{"formula": "tetragonal BaTiO3", "sg": "P4mm", "case": "-2.4% biaxial strain in the (110) plane", "xc": "HSE", "calculated band gap [eV]": 3.28, "expt.": "unstrained BaTiO3 (perovskite, P4mm): band gap 3.3 eV (approximate)"}
{"formula": "Cu", "xc": "optB88-vdW", "density of states within about 0.2 eV of the Fermi level [states/eV per atom]": 0.303, "mean Fermi velocity [10⁵ m/s]": 11.03}
{"formula": "rhombohedral CuBi", "sg": "R-3m", "xc": "GGA-PBE", "density of states within about 0.2 eV of the Fermi level [states/eV per atom]": 0.469, "mean Fermi velocity [10⁵ m/s]": 11.75}
{"formula": "CdMgW2O8", "sg": "P2", "xc": "GGA-PBE", "remark": "doubtful", "hole mass (harmonic mean over directions) [m_e]": 2.442}
{"formula": "rhombohedral ordered Al0.5InGa0.5O3", "sg": "R3", "xc": "GGA-PBEsol", "mean electron mass [m_e]": 0.22}
{"formula": "Bi3Se4Br", "sg": "C2/m", "xc": "GGA-PBEsol", "calculated band gap [eV]": 0.92}
{"formula": "orthorhombic ordered PbZr0.5Ti0.5O3", "sg": "Pmm2", "case": "-1% biaxial strain in the (001) plane", "xc": "GGA-PBEsol", "remark": "without LO-TO splitting", "top optical phonon [cm-1]": 728}
{"formula": "PbSnS2", "sg": "R-3m", "case": "+1% biaxial strain in the (11-20) plane", "xc": "GGA-PBEsol", "volume [Å³/atom]": 25.0}
{"formula": "tetragonal MnFe", "sg": "P4/mmm", "case": "-4.5% biaxial strain in the (100) plane, other dimensions held", "xc": "PET-OMat-S (machine-learned potential)", "remark": "without LO-TO splitting", "top optical phonon [cm-1]": 280}
{"formula": "TaWC2", "sg": "R-3m", "case": "-3% biaxial strain in the (10-10) plane", "xc": "GGA-PBEsol", "volume [Å³/atom]": 10.2}
{"formula": "tetragonal Cu2PbNP", "sg": "P4/mmm", "case": "at 2 GPa", "xc": "GGA-PBE", "lattice constant a [Å]": 3.884, "lattice constant c [Å]": 5.295, "density [g/cm³]": 7.885, "mean distance to the nearest neighbour [Å]": 2.244, "shortest distance from Cu to its first shell of neighbours [Å]": 1.942, "longest distance from Cu to its first shell of neighbours [Å]": 1.942}
{"formula": "WTe2", "case": "two-dimensional crystal", "xc": "HSE06@PBE", "electron affinity [eV]": 3.40}
{"formula": "epsilon-FeSi", "case": "at 8 GPa", "xc": "LDA", "lowest optical phonon at the zone centre (negative if imaginary) [cm⁻¹]": 223.6}
{"formula": "tetragonal EuTiO3", "sg": "I4/mcm", "xc": "HSEsol", "largest spin moment on one atom [μB]": 6.673}
{"formula": "cubic LiCdIn2", "sg": "F-43m", "xc": "revPBE", "volume [Å³/atom]": 24.3}
{"formula": "rhombohedral Hf2Nb3C2N3", "sg": "R3m", "case": "at 6 GPa", "xc": "PET-OMat-S (machine-learned potential)", "volume [Å³/atom]": 11.3}
{"formula": "rhombohedral AuAg4", "sg": "R-3m", "xc": "SCAN", "density of states within about 0.2 eV of the Fermi level [states/eV per atom]": 0.246}
{"formula": "cubic HfSi2", "sg": "Fm-3m", "xc": "LDA", "remark": "doubtful: it includes the strain energy of another functional's geometry", "energy relative to the Cmcm structure [meV/atom]": 954.5}
{"formula": "trigonal ordered Hg0.5Zn0.5S0.5Se0.5", "sg": "P3m1", "xc": "SevenNet-0 (machine-learned potential)", "volume [Å³/atom]": 25.2}
{"formula": "alpha-SnO", "case": "+3% biaxial strain in the (001) plane, other dimensions held", "xc": "rSCAN", "calculated smallest direct gap [eV]": 2.256, "expt.": "unstrained SnO (P4/nmm): smallest direct gap 2.27 eV"}
{"formula": "tetragonal Ni3Ru4", "sg": "I4/mmm", "xc": "MACE-MPA-0 (machine-learned potential)", "lowest optical phonon at the zone centre (negative if imaginary) [cm⁻¹]": 75.49}
{"formula": "alpha-quartz GeO2", "case": "+1.5% uniaxial strain along [1-100]", "xc": "GGA-PBEsol", "calculated band gap [eV]": 3.35, "expt.": "unstrained GeO2 (hexagonal, quartz type, P3121): band gap 6.6 eV"}
{"formula": "trigonal Ba2SbNbSe6", "sg": "P-3m1", "xc": "GGA-PBEsol", "lattice constant a [Å]": 7.033, "density [g/cm³]": 5.585, "mean distance to the nearest neighbour [Å]": 2.793}
{"formula": "hexagonal ordered W0.5Mo0.5S2", "sg": "P-6m2", "case": "+1.5% biaxial strain in the (0001) plane", "xc": "GGA-PBE", "mean electron mass [m_e]": 0.65}